Computed values

Formula	Symmetry	Theory	Remark	Top optical phonon [cm⁻¹]
Y2Se3 (diyttrium triselenide)	R-3c	SOGGA	without LO-TO splitting	202